Calculated properties

r²SCAN+rVV10 gives the (001) Gd3CI3 surface [P2_1/m, no. 11] (outermost layer 2 I, subsurface Gd) a surface formation energy of 0.20 J/m^2.